| Formula | System | Theory | Remark | E$_{removal}$ (easiest site found, any ligands from the surface) [eV] |
|---|---|---|---|---|
| rearranged form of fluorinated wurtzite ZnO(10-10), with F, after adsorbing 6.0 HF per nm² | removal of one surface atom as H2O(g), 1.34 nm² cell | r2SCAN+rVV10 | not checked against measurements; a rebuilt layer, which a real surface needn't reach; an upper bound | 2.34 |
| Si(100)-(2×1), with one H on each dimer atom, after replacing 6.8 H per nm² by I | removal of one surface atom as SiI(g), 1.18 nm² cell | RPBE//r2SCAN+rVV10 | not checked against measurements; an upper bound | 3.94 |
| NH$_{2}$/NH$_{3}$-terminated AlN(0001) (3:1, one ligand on every top Al) after NH$_{2}$-to-F exchange at 6.0 sites/nm² | removal of one surface atom as AlF3(g), simulation cell with a 1.00 nm² cross-section parallel to the surface | RPBE//r2SCAN+rVV10 | not checked against measurements; an upper bound; the polar slab has an unscreened field | 6.67 |
| clean Al(110) surface after uptake of 17.8 O atoms/nm² | removal of one surface atom as AlO(g), simulation cell with a 0.90 nm² cross-section parallel to the surface | RPBE//r2SCAN+rVV10 | not checked against measurements; a rebuilt layer, which a real surface needn't reach; an upper bound | 5.93 |